BiInSe2 (C2/m), (001) surface, ending in half a plane of Se over BiSe / r²SCAN+rVV10 / WF: 5.63 eV
Ni3P-type Ta3Ge, (100)-oriented surface, Ta-terminated, with Ta and Ge beneath / r2SCAN / WF: 3.73 eV
AlAu2Zr3 (Fd-3m, #227), (111)-oriented surface, terminated by half a layer of Al, with Au beneath / r2SCAN / WF: 4.17 eV
AlPd4MgSc2 (P4/mmm, #123), (101)-oriented surface, terminated by half a layer of MgAl, with 2 Pd beneath / r2SCAN / WF: 4.05 eV
Fe2LaCaO6 (Pmn21, #31), (100)-oriented surface, terminated by 2 O, with 2 Fe beneath / r2SCAN / WF: 5.29 eV
anti-Th3P4-type La4Sb3, (211)-oriented surface, La-terminated, with Sb beneath / r²SCAN+rVV10 / WF: 2.11 eV
Co7Ge4 (P-6m2), (10-11) surface, ending in half a plane of Ge over Co, Ge and 2 Co / r2SCAN / WF: 4.71 eV
RuMo2B2 (Pnnm, #58), (010)-oriented surface, B-terminated, with Ru beneath / r2SCAN / WF: 5.01 eV